Simulation summary

With r2SCAN+rVV10, we obtain for the reaction C2H5O* + H2O → EtOH + OH* at a full inhibitor layer of ethanol (bound by EtOH + OH* → C2H5O* + H2O; 3.4 per nm²) on a-SiO2 with an OH site density of 4.1 sites/nm² (supercell area of 1.45 nm²) (remark: one patch of a glass that a learned potential made; the slab has a lower form) a dTS(H–O) of the bond formed in the reaction of 1.12 Å, a dTS(O–Si) of the bond formed in the reaction of 1.84 Å, an O–H separation at the saddle point for the bond that breaks of 1.32 Å, an O–Si separation at the saddle point for the bond that breaks of 1.79 Å, a lower bound on the imaginary frequency along the reaction coordinate at the transition state of 802 cm-1 and a zero-point vibrational energy (ZPVE) correction to the transition-state energy vs separated reactants of 0.01 eV.